crystal, symmetry, functional, density of states within about 0.2 eV of the Fermi level [states/eV per atom]
MoAl2, P2/m, MS2, 0.677